First-principles data

Formula, Space group, System, Theory, Remark, Energy of substitution [eV]
theta-tantalum nitride, P-6m2, "chromium on the tantalum site (Cr_Ta), 1 in 18", HSE, doubtful: the cell isn't fully relaxed, 3.27
monoclinic K2BaThS4, P2/m, "lanthanum on the thorium site (La_Th), 1 in 4", MACE-MPA-0 (machine-learned potential), -, 0.48
monoclinic Sn3PtS7Se, Cm, "antimony on the sulfur site (Sb_S) (site 4 of 5), 1 in 14", r²SCAN, -, 1.66
Zr5CuSb3, P63/mcm, "Au substituting for Cu, 1 in 4", BEEF-vdW, doubtful: it includes the strain energy of another functional's geometry, -0.31
trigonal ordered Mg0.5Hg0.5Te, P3m1, "lithium on the magnesium site (Li_Mg), 1 in 9", LAK, doubtful: it includes the strain energy of another functional's geometry, 0.73
monoclinic FeBi2HfO6, P21/c, "tin on the bismuth site (Sn_Bi), 1 in 8", r²SCAN, -, -0.52
nickel orthosilicate spinel, -, "carbon on the silicon site (C_Si), 1 in 4", r2SCAN+rVV10, -, 7.02
SC16 gallium arsenide, -, "bismuth on the gallium site (Bi_Ga), 1 in 16", rev-vdW-DF2, doubtful: it includes the strain energy of another functional's geometry, 1.09